Simulation summary

| Formula | Space group | Method | Remark | Relative energy vs. the Cm polymorph [meV/atom] |
|---|---|---|---|---|
| 3C-silicon carbide | - | PBEsol | - | -850.5 |
| MgZnO2 | R-3m | r2SCAN+rVV10 | doubtful: it includes the strain energy of another functional's geometry | -26.89 |